First-principles data

MS-B86bl predicts that Mn<sub>2</sub>PdGe in P4/mmm, No. 123 has a magnetic moment of 2.0 μB/atom.
GGA-PBEsol gives AuAsS<sub>2</sub> in P-1, No. 2 a bulk modulus of 24 GPa.
LDA gives NaAg<sub>3</sub>Sr<sub>2</sub>S<sub>4</sub> in Cm, No. 8 a hole mass (harmonic mean over directions) of 0.429 m_e.
HSE gives CdAl<sub>4</sub>P<sub>4</sub>Te in R3m, No. 160 a calculated smallest direct gap of 1.638 eV.
r²SCAN gives Hg<sub>4</sub>SnS<sub>4</sub>Te in R3m, No. 160 a lowest optical phonon at the zone centre (negative if imaginary) of -26.53 cm⁻¹.
r2SCAN+SOC predicts that Li2NaZnF6 in Fm-3m (remark: doubtful: the average over energy may be far from the value at the Fermi level itself, and can even change the other way) has a density of states within about 0.2 eV of the Fermi level of 0.829 states/eV per atom.
LDA predicts that InGaS<sub>3</sub> in P2<sub>1</sub>/m, No. 11 has an electron effective mass of 0.38 m_e.
GGA-PBEsol gives ordered Hg<sub>0.6</sub>Cd<sub>0.4</sub>Se in R3m, No. 160 a volume of 29 Å³/atom.
HSE gives Ag2BiSbSe4 in P2/m (remark: without LO-TO splitting) a highest zone-center phonon of 160 cm-1.
N12-SX gives GeCrTe<sub>3</sub> in R-3, No. 148 a calculated band gap of 0.9 eV. In the lab, GeCrTe3 (R-3) shows a band gap of 0.6 eV (indirect, approximate).
HISS gives KRbLaYTeS<sub>3</sub> in Pm, No. 6 (remark: doubtful) an electron effective mass of 0.63 m_e.
SOGGA gives AuScTe<sub>2</sub> in I-42d, No. 122 (remark: without LO-TO splitting) a highest zone-center phonon of 242 cm-1.
GGA-PBEsol gives Ca<sub>2</sub>Li<sub>2</sub>SeTeF<sub>2</sub> in P4mm, No. 99 a lowest optical phonon at the zone centre (negative if imaginary) of 84.89 cm⁻¹, a mean electronic relative permittivity of 4.863, a long-wavelength refractive index (mean over directions) of 2.205 and a birefringence (extraordinary less ordinary index) of -0.197.
r²SCAN gives Rb<sub>2</sub>NaInBr<sub>4</sub> in P2/m, No. 10 a formation energy of -1.7 eV/atom.
MACE-MPA-0 (machine-learned potential) predicts that ordered AgInTe<sub>0.5</sub>Se<sub>1.5</sub> in C2, No. 5 has a volume of 31 Å³/atom.
OFR2 predicts that NaMgAu<sub>2</sub>In<sub>2</sub> in P-3m1, No. 164 has a formation energy of -0.4 eV/atom.